{"compound": "the gas-phase reaction Pd(PF3)3 → Pd(PF3)2 + PF3", "method": "a collision-limit estimate on ωB97M(2)//PBE0-D3(BJ)", "remark": "not checked against measurements", "maximum possible log10 k∞ at 200 °C, k∞ in s⁻¹": 7.5, "maximum possible log10 k∞ at 300 °C, k∞ in s⁻¹": 9.5, "maximum possible log10 k∞ at 400 °C, k∞ in s⁻¹": 10.9}